With optB86b-vdW, we obtain for a bilayer of WSSe (Se-W-S from the bottom) on WSSe (S-W-Se from the bottom) sliding from AbA BcB to AbA CaC stacking (at -4% biaxial strain, sites lettered from the bottom, anions in capitals) (remark: the same calculation in r2SCAN+rVV10 missed its lab check; sensitive to the choice of valence shells) a shear soliton width (Frenkel-Kontorova model) of 5.29 nm.